First-principles data

compound, symmetry, system, measured, functional, remark, result
tetragonal BiNaSeS, I4₁md, -, -, PBE+D3, "doubtful: the k-points may have missed a band edge, or a crossing of bands", calculated band gap 0.64 eV
orthorhombic iridium monosilicide, -, -, formation enthalpy = -134 kJ/mol (298 K), rSCAN, doubtful: it includes the strain energy of another functional's geometry, formation energy -0.69 eV per atom
tetragonal Fe₂RbAs₂, I4/mmm, "Rb-site K, sublattice concentration 1/5", -, PBEsol, -, substitution energy -0.01 eV
monoclinic PbSnSi₃CGe₄(010) surface, Cm, 7.8 Å thick, -, r2SCAN, doubtful: it includes the strain energy of another functional's geometry, surface energy 0.72 J/m²
RhCoAl2, P4/mmm, "(110) surface, 6.2 Å film", -, PBE, -, mean distance to the nearest neighbour 2.488 Å; distance between the film's outermost nuclei 4.250 Å; shortest distance between two atoms 2.417 Å
hexagonal LiNa₃S₄(112̄0) surface, P6̄m2, 6.5 Å thick, -, PET-OMAD-S (machine-learned potential), -, surface energy 0.39 J/m²
alpha-germanium monotelluride(112̄0) surface, R3m, 12.5 Å thick, -, revPBE, doubtful: it includes the strain energy of another functional's geometry, surface energy 0.08 J/m²
orthorhombic Mo₄WTaP₆, Pmm2, -, -, PBEsol, -, lattice constant a 3.217 Å; lattice constant b 9.613 Å; lattice constant c 5.580 Å
GeSi5N8, Pm, "neutral N vacancy (site 7 of 8), 28-atom cell, from the pure elements", -, LDA, doubtful: it includes the strain energy of another functional's geometry, formation energy 4.20 eV
orthorhombic Si₆C₅Ge, Pmm2, "C-site B (site 3 of 3), 10% B doping", -, r2SCAN, -, density of states within about 0.4 eV of the Fermi level 0.040 states/eV per atom
hexagonal boron phosphide (BP), P6₃/mmc, "free-standing 2D crystal, 3L", -, vdW-DF-cx, -, electron affinity 5.16 eV
trigonal Ga₂NP(112̄0) surface, P3m1, 7.1 Å thick, -, PW91, -, calculated band gap 1.06 eV